Simulation summary

[DFT (PBEsol)] MoRh2Al3 in P4/mmm: net spin moment = 0.06 μB/atom
[r2SCAN meta-GGA] Mg2SiS4 in P-3m1, +1% uniaxial strain along [11-20]: computed lowest direct bandgap = 2.797 eV